Computed values

transition-state theory on r2SCAN+rVV10 run on Cl-terminated Si(001)-(2×1), reaction GeH2(g) + Cl* → GeH2Cl* (insertion in a surface bond) at a surface Si atom, periodic surface cell, 2.36 nm² (remark: not checked against measurements) finished: lg(r/s⁻¹) per free surface site, gas → TS, 1 Torr, 400 °C = 3.9, lg(r/s⁻¹) per free surface site, gas → TS, 1 Torr, 600 °C = 3.4, lg(r/s⁻¹) per free surface site, gas → TS, 1 Torr, 800 °C = 3.1, lg(r/s⁻¹) per free surface site, gas → TS, 1 Torr, 1000 °C = 3.0, lg(k/s⁻¹), adsorbed state → TS, at 400 °C = 12.0, lg(k/s⁻¹), adsorbed state → TS, at 600 °C = 12.1
transition-state theory on HSE06-D3(BJ)//r2SCAN+rVV10 with a ωB97M-V cluster correction run on amorphous SiO2 surface bearing 1.4 free OH groups per square nanometer, etch step (*O)3SiF + HF(g) → (*O)2SiF2 + *OH (HF breaking the Si-O back bond), fourfold-coordinated Si, initially 1.58 Å from F and 1.62/1.64/1.66 Å from its O neighbors, 1.66 Å bond dissociates, 1.45 nm² simulation cell (remark: r2SCAN+rVV10 missed its lab check on barriers; one patch of a glass that a learned potential made; one site of one small amorphous model; the surface is metastable, as it has a lower form) finished: common logarithm of the rate in s⁻¹ per empty site for crossing the barrier from the gas at 1 Torr and 25 °C = -5.4, common logarithm of the rate in s⁻¹ per empty site for crossing the barrier from the gas at 1 Torr and 250 °C = -2.1, common logarithm of the rate in s⁻¹ per empty site for crossing the barrier from the gas at 1 Torr and 600 °C = -0.2, log₁₀[k(25 °C)/s⁻¹] for reaction from the adsorbed complex = -1.7, log₁₀[k(250 °C)/s⁻¹] for reaction from the adsorbed complex = 4.1, log₁₀[k(600 °C)/s⁻¹] for reaction from the adsorbed complex = 7.2